Calculated properties

Calculations on N_O in low-density a-InGaZnO4 (4.75 g/cm³) (EF at CBM, vs. ½N2 and ½O2, original O-site coordination: 1 Ga (1.81 Å) + 2 In (2.05, 2.21 Å)) with HISS (remark: a learned potential made the glass; not checked against measurements, and a related check on crystals missed; a single hole may be bound too weakly; one site in one model; may include the glass's own relaxation) yield an E^f (q = 0) of 4.57 eV.
Calculations on hexagonal Ru3LuB2 [P6/mmm, hexagonal] with DFT-r2SCAN (remark: not checked against measurements; the phonons aren't converged; the lattice has imaginary phonons at 295 K in one or more functionals) yield a product of bulk resistivity and electron mean free path for current along a, with constant mean free path of 13.3 ×10⁻¹⁶ Ω m², a resistivity–mean free path product for transport along c, constant-λ approximation of 8.43 ×10⁻¹⁶ Ω m² and a directionally averaged resistivity–mean free path product, constant-λ approximation of 11.2 ×10⁻¹⁶ Ω m².
With transition-state theory on r²SCAN+rVV10, we obtain for H2 adsorbed on a full inhibitor layer of butylphosphonic acid (bound by BuPO3H2 + OH* → PC4H10O3* + H2O; 3.3 per nm²) on a-HfO2 with a surface OH coverage of 6.7 per nm² (1.19 nm² supercell) (remark: this method missed its lab check on layers' densities and losses; one patch of a glass that a learned potential made) a log10 of the frequency factor for molecular desorption in s⁻¹ at 250 °C of 11.1, a log10 of the rate coefficient for molecular desorption in s⁻¹ at 150 °C of 12.0, a log10 of the rate coefficient for molecular desorption in s⁻¹ at 250 °C of 11.8, a log10 of the rate coefficient for molecular desorption in s⁻¹ at 350 °C of 11.7 and a log10 of the rate coefficient for molecular desorption in s⁻¹ at 450 °C of 11.6.
With DFT-r2SCAN, we obtain for B at the coincidence interface of Ir(111) with bcc Ta(110) (one solute atom per 0.77 nm², matched at 6:5 surface cells, rotated by 19.5°, Ta strained by 0.8% and -1.3%) (remark: this method missed its lab check; an idealized interface, with no sites tried inside the Ta; the conductor would break within itself first) a change in ideal work of separation per segregant atom, Rice-Wang thermodynamic model, segregant on the Ta fracture surface (negative if embrittling) of -0.51 eV and a change in ideal work of separation per area, solute remaining on the Ta surface of -0.11 J/m2.
With B3LYP-D4/C-PCM, we obtain for the second transition state in the aqueous cleavage of the Si-O bond of Si(OH)3-OSiH3 (a cluster model of SiO2) by acid hydrolysis with H3O⁺ (no further explicit waters, etchant at 1 mol/L, associative path; at this point: Si-O breaks) a d(Si–O) for the bond to the leaving group of 3.027 Å and an imaginary frequency magnitude of 106 cm-1.
Calculations on the reaction [C4H10O3P]H* + HfCl4 → [C4H10O3P]HfCl3* + HCl at a full inhibitor layer of butylphosphonic acid (bound by BuPO3H2 + OH* → PC4H10O3* + H2O; 3.4 per nm²), less one molecule per cell, on a-TiO2 with a surface OH coverage of 4.1 per nm² (1.46 nm² supercell) with rev-vdW-DF2//r²SCAN+rVV10 (remark: not checked against measurements; one patch of a glass that a learned potential made; the reference layer relaxed to a lower form) yield a reaction energy from the separated reactants to the adsorbed products of -0.64 eV.
Calculations on the (21-30) 180° domain wall in wurtzite Zn0.917Mg0.083O (an IDB* broken by a kink at every 2.5 cells, which steps forward by shifting these kinks along, for one random draw of 216 sites with no configurational averaging) with r²SCAN+rVV10 yield a monodomain lattice parameter a of 3.229 Å and a single-domain lattice parameter c of 5.188 Å.
With scalar-relativistic r²SCAN, we obtain for a pair of neutral Br and W atoms in vacuum (lowest-energy state found, classical scattering from the repulsive branch, Br incident on W at rest, as a function of laboratory energy) (remark: not checked against measurements) a nuclear stopping cross section per target atom at a projectile energy of 143 eV of 298 eV Å², a nuclear stopping cross section per target atom at a projectile energy of 430 eV of 572 eV Å², a nuclear stopping cross section per target atom at a projectile energy of 1435 eV of 1070 eV Å² and a nuclear stopping cross section per target atom at a projectile energy of 4304 eV of 1780 eV Å².
With B2GP-PLYP-D3(BJ)//ωB97X-D3(BJ), we obtain for the gas-phase dissociative electron attachment e⁻ + COCl2 → CCl2 + O⁻ (remark: not checked against measurements) a reaction threshold energy from thermochemistry at 0 K of 5.81 eV.
Calculations on the bond-breaking step that turns adsorbed C2H5 into adsorbed CH3CH plus hydrogen adatom on N/Ti-terminated TiN(100) with rev-vdW-DF2 (remark: this method missed its lab check) yield a forward barrier Ea,fwd, referenced to the adsorbed reactant of 1.85 eV.
With scalar-relativistic r²SCAN, we obtain for an isolated pair of neutral Mn and Cs atoms (lowest electronic state found, spin-unrestricted) a ⟨S²⟩ at 0.3 Å of 0.00, a ⟨S²⟩ at 0.35 Å of 2.01, a ⟨S²⟩ at 0.4 Å of 2.01, a ⟨S²⟩ at 0.45 Å of 0.00, a ⟨S²⟩ at 0.5 Å of 0.00 and a ⟨S²⟩ at 0.6 Å of 0.00.
With ωB97M-V/SMD//B3LYP-D4, we obtain for the Si-Si bond-breaking attack of OH⁻(aq) on the SiH2(OH)-SiH2SiH3 cluster model of silicon (microsolvated by 3 extra waters, 1 mol/L etchant, associative route) (remark: this method missed its lab check) a Gibbs free energy barrier at 25 °C (largest rise from the reactants or any preceding minimum) of 47.2 kJ mol⁻¹, a decadic logarithm of the Eyring–Polanyi rate per bond in s⁻¹ at 25 °C with etchant at 1 mol dm⁻³ of 4.5 and a log_10 of the second-order transition-state theory rate constant per bond in M⁻¹ s⁻¹ (25 °C, dilute limit) of 7.3.
With DD-r²SCAN, we obtain for a substitutional Co impurity at the Si site in orthorhombic disilicon dinitride oxide [Cmc2_1, orthorhombic] (ground-state structure at each charge state q) (remark: the supercell may bias an open shell's anisotropy; not checked against measurements) a strain derivative of the formation energy in charge state 0 under tensile biaxial strain in the (001) plane of -102 meV/% and a slope of defect formation energy vs. axial tensile strain, uniaxial stress in the [100] direction, q = 0 of -52 meV/%.
With rev-vdW-DF2, we obtain for the band of the C-H stretch of CH2 bonded to C and N (the higher in wavenumber of 2 such; one mode per cell) at the reacting site after the step O-H* + Hf(NEtMe)4 → O-Hf(NEtMe)3* + HNEtMe on OH-terminated amorphous SiO2 (4.1 OH nm⁻²) (cell area 1.5 nm²) (remark: such values missed their lab check in r2SCAN+rVV10; one small patch, and a learned potential made the glass; the product may have lower forms) a vibrational frequency in the harmonic approximation of 2900 cm-1.
Calculations on Ru(cymene)(tmm) adsorbed on Ru(0001) precovered with 5.0 H per nm² (1.59 nm² cell, cymene: p-cymene, tmm: trimethylenemethane) with rev-vdW-DF2 (remark: the search may have missed a lower arrangement of the layer) yield a minimum bond length from adsorbed-species carbon to surface ruthenium of 2.32 Å, a minimum bond length from adsorbed-species hydrogen to surface ruthenium of 1.90 Å, a largest Ru-C bond length inside the adsorbate of 2.32 Å, a longest intra-adsorbate C-C bond length of 1.53 Å and a length of the C–H bond in the adsorbed state of 1.15 Å.
Calculations on the isolated neutral Bi–Bi diatomic system (lowest state found, impact parameter b = 0, vs. Ecm) with scalar-relativistic PBE0 (remark: not checked against measurements) yield a minimum internuclear distance at a collision energy of 300 eV of 1.099 Å, a minimum internuclear distance at a collision energy of 1000 eV of 0.835 Å and a minimum internuclear distance at a collision energy of 3000 eV of 0.620 Å.
Calculations on La-substituted Al0.83Sc0.17N in the layered hexagonal phase, kept flat, with La at 2.08% cation-site occupancy (zero stress, one Al39Sc8LaN48 special quasirandom structure (SQS)) with DFT-r2SCAN (remark: the same calculation in HSE06 missed its lab check) yield a calculated Eg (counting any defect levels) of 2.57 eV.
Calculations on the gas-phase ligand exchange SiH2I2 + SiH2Cl2 → SiH2ClI + SiH2ClI with CCSD(T)//ωB97X-D3(BJ) (remark: not checked against measurements) yield a ΔrH(298 K) of 4.3 kJ mol⁻¹.
Calculations on atomic hydrogen incorporated interstitially just below the (111)-oriented Ir surface (most favorable subsurface site in the 2.15–4.3 Å depth range for the most weakly adsorbed atom at a coverage of 10.3 H atoms per nm² (6 per supercell), the rest left on the surface) with rev-vdW-DF2 yield a Δz of H from the topmost clean-surface atoms (positive outward) of -3.43 Å, a minimum H–Ir interatomic distance of 1.89 Å, a distance from H to its nearest H neighbor in the adlayer of 5.11 Å and a q_Bader(H) of 0.00 e.
With PBE0-D3(BJ)//ωB97X-D3(BJ), we obtain for the gas-phase dissociative electron attachment e⁻ + MgCp(SH) → Mg(SH)⁻ + Cp (remark: not checked against measurements) a reaction threshold energy from thermochemistry at 0 K of 2.09 eV.
With a mean-field microkinetic model on rev-vdW-DF2 (worse than guessing on published processes), we obtain for thermal ALD of CoSi2 on Si-terminated CoSi2(111) from Co(CO)3(NO), then SiH3Cl (doses: 10 Pa for 2 s then 100 Pa for 10 s, with 5 s purges) (remark: this model missed its lab check; the model has no sink for the precursor's carbon, so any that stays limits growth; saturation is unsure, as dense layers rebuild the surface; no growth of CoSi2, with solid SiO2 favoured; that may be false, as this functional puts deposition too far uphill; not yet steady) a net Co atom uptake per ALD cycle at 300 °C of 0.041 atoms/nm² and a net Si atom uptake per ALD cycle at 300 °C of 0.082 atoms/nm².
With PBEsol (partly with r²SCAN force constants) + T-matrix and Boltzmann transport, we obtain for a substitutional W impurity at the Ga site in beta-gallium oxide [C2/m, monoclinic] (octahedrally coordinated Ga site, q = +3, defect density 1e20 cm⁻³, without phonon-carrier scattering, orientation-averaged) (remark: the same calculation in r2SCAN missed its lab check on dopants that give free carriers; the defect's scattering is probably a little low; the change in the bonds probably reaches beyond the atoms calculated; probably a little high, from the phonon mesh) a κL reduction at room temperature of 41 % and a 300 K thermal resistivity rise due to defects of 41 m K/kW.
Calculations on the reaction CHC* → CH* + C* on Si-terminated tetragonal MoSi2(112) with optB88-vdW//rev-vdW-DF2 (remark: the same calculation in rev-vdW-DF2 missed its lab check; a much lower path may exist) yield a forward barrier Ea,fwd, referenced to the adsorbed reactant of 2.05 eV.
Calculations on one calcium atom on a free-standing graphene sheet with a 21.8° tilt boundary of 5- and 7-membered carbon rings with HSE06+rVV10 on r²SCAN+rVV10 geometries (remark: not checked against measurements) yield a through-sheet diffusion barrier from where the atom lands of 10.29 eV.